Calculations on HfNbMoS6 (space group R3) with r2SCAN+rVV10 (remark: not the ground state; doubtful) yield a volume per atom of 20.5 A^3/atom.
With DFT (r2SCAN), we obtain for Sr4Co5Pd3Sn2Ge6 (space group Fmm2) (remark: doubtful) a net magnetic moment μ of 0.35 μ_B/atom.
Calculations on ZrWSe4 (space group P2/m) with SG4 (remark: doubtful: it includes the strain energy of another functional's geometry) yield a heat of formation of -0.77 eV per atom.
Calculations on Ta2Si3C2Ge3 (space group R3m) with PET-MAD-S 1.6 (machine-learned potential) yield a heat of formation of 0.38 eV per atom.